We ran r²SCAN+U on monoclinic iron titanium trioxide in Cc and found that its B0 is 180 GPa. In the lab, FeTiO3 (ilmenite, R-3) shows a bulk modulus of 170 GPa.
We ran r²SCAN on the (111) B19 WIr surface and found that its specific surface energy is 3.22 J m-2.
When NaNiO2 in C2/c is calculated with r²SCAN, the crystallographic density Dx is 4.86 g/cm³, the E_compound − E_competing phases is 15 meV/atom and the atomization energy per atom is 4.24 eV per atom. Measurements on NaNiO2 (monoclinic low-temperature form, C2/m) find a density of 4.72 g/cm³.
We ran r²SCAN on the (100) surface of CaMoO3 in Pnma and found that its work function φ is 3.71 eV.
When Cu2Ni2O5 in Pnnm is calculated with r²SCAN+U, the magnetization M is 0.89 Bohr magnetons per atom.
We ran r²SCAN on tetragonal Pt₂NiIn in I4/mmm and found that its formation energy per atom is -0.36 eV per atom.
When CaSnO3 in Pnma is calculated with r²SCAN, the magnetization M is 0.00 Bohr magnetons per atom.
We ran r²SCAN on cubic Li₁₉Sc₄RhGa₈ in F-43m and found that its formation energy per atom is -0.29 eV per atom.
When Ca4Ru3SbO14 in R-3m is calculated with HSE06, the calculated E_gap is 0.86 eV.
When triclinic ScGeNbO₆ in P-1 is calculated with r²SCAN, the calculated smallest direct gap is 3.21 eV.
When orthorhombic LaMgGaTe₄ in I222 is calculated with r²SCAN+rVV10, the formation energy per atom is -1.04 eV per atom.
We ran r²SCAN, harmonic on trigonal CaMgMo₂N₄ in P-3m1 and found that its min ω_opt(Γ) (r2SCAN, < 0 if imaginary) is 119 1/cm, its r2SCAN wavenumber of the highest optical mode at Γ excluding the non-analytical term is 783 1/cm, its r2SCAN minimum phonon frequency ω_min over cell-doubling modes (< 0 if imaginary) is 74 1/cm, its phonon ω_min (r2SCAN, negative if imaginary, else 0) is 0 1/cm, its highest phonon frequency calculated with r2SCAN is 784 1/cm and its first moment of the normalized r2SCAN phonon density of states is 433 1/cm.
When Zn2CrS4 in Pnnm is calculated with r²SCAN+rVV10, the magnetization M is 0.29 Bohr magnetons per atom.
When monoclinic BaAl₂Ge in Pm is calculated with r²SCAN, the magnetization M is 0.00 Bohr magnetons per atom.
When monoclinic Fe₂ScSbS₅ in P2₁/m is calculated with r²SCAN+rVV10, the average volume per atom is 21.4 Å3/atom.
We ran r²SCAN on the (31-1) monoclinic Ge₃MoO₈ surface in C2/m and found that its specific surface energy is 0.90 J m-2.
When Ta4N in P-421m is calculated with r²SCAN, the crystallographic density Dx is 15.75 g/cm³, the E_compound − E_competing phases is 23 meV/atom, the atomization energy per atom is 7.93 eV per atom and the electronic DOS g(EF) is 0.35 per eV per atom.
We ran G0W0@r²SCAN (with r²SCAN's spin-orbit coupling added) on tetragonal CsSrSb in P4/nmm and found that its calculated G0W0+SOC direct band gap is 2.42 eV and its lowest direct bandgap relative to the fundamental bandgap (one-shot GW with spin-orbit interaction) is 0.00 eV.
We ran r²SCAN+rVV10 on monoclinic Sb₂SiS₅ in P2₁ and found that its formation energy per atom is -0.45 eV per atom.
When orthorhombic SrZrNSF in Pmmn is calculated with AFQMC on cohesion (against r²SCAN), the auxiliary-field quantum Monte Carlo correction to the cohesive energy is 0.08 eV per atom.
We ran r²SCAN+rVV10 on trigonal PdCrSe₃ in P3 and found that its crystallographic density Dx is 6.52 g/cm³, its atomization energy per atom is 3.80 eV per atom and its electronic DOS g(EF) is 0.208 per eV per atom.
We ran r²SCAN on orthorhombic TiGa₃Si₂ in Pmma and found that its crystallographic density Dx is 5.08 g/cm³, its E_compound − E_competing phases is 44 meV/atom, its atomization energy per atom is 3.99 eV per atom and its electronic DOS g(EF) is 0.26 per eV per atom.
When monoclinic Lu₂B₄O₉ in C2 is calculated with DD-r²SCANH with spin-orbit coupling, the excess of the smallest direct bandgap over the fundamental bandgap at the DD-r2SCANH level is 0.26 eV.
When monoclinic SrGe₂VO₆ in C2/c is calculated with r²SCAN+U, the average volume per atom is 12.8 Å3/atom.